Computed values

| compound | space group | method | real permittivity ε′ at 633 nm | imaginary part of the dielectric function at 633 nm |
|---|---|---|---|---|
| SnPdLaGe | Cmcm, #63 | r2SCAN | 3.0 | 16 |
| Ti5FeZn4 | P4/mmm | r2SCAN | 1.1 | 23 |
| Sn$_6$Ru$_4$Ca | I-42m, #121 | r2SCAN | 13 | 12 |
| NiMgLa$_2$ | P4/mmm, #123 | r2SCAN | -4.4 | 21 |
| Pt$_2$Ca$_2$Si | Fdd2, #43 | r2SCAN | -2.5 | 13 |
| La2MgAl | Imm2 | r2SCAN | -9.6 | 25 |
| Ba2CuGa | P21/m | r2SCAN | 0.56 | 16 |
| Ca2Pt4AlSi3 | P-4m2 | r2SCAN | -10 | 12 |